Computed values

formula, system, theory, remark, reacting Mo···N separation at the transition state [Å], reacting N···H separation at the transition state [Å], reacting Mo···Cl separation at the transition state [Å], reacting H···Cl separation at the transition state [Å]
2×1 reconstruction of Si(100) with one NH2 and one H coadsorbed on each dimer and NH2 at the same end of every dimer in a row, "reaction N-H* + MoO2Cl2 → N-MoO2Cl* + HCl at a full inhibitor layer of butanethiol (bound by BuSH + NH2* → C4H9S* + NH3; 3.4 per nm²), less one molecule per cell,, 1.18 nm² supercell", r²SCAN+rVV10, an unconfirmed saddle, 1.95, 2.88, 4.51, 1.29